Computed values

tetragonal Sr2CaPbO (P4/mmm); PW91 (remark: doubtful: it includes the strain energy of another functional's geometry); energy of mixing ΔE_mix (reference states: Sr3PbO and Ca3PbO, both in space group Pm-3m) 18.50 meV/atom
tetragonal SrCa2PbO (P4/mmm); MACE-MPA-0 (machine-learned potential) (remark: doubtful: the cell and its end members may not have kept one structure); energy of mixing ΔE_mix (reference states: Sr3PbO and Ca3PbO, both in space group Pm-3m) 16.31 meV/atom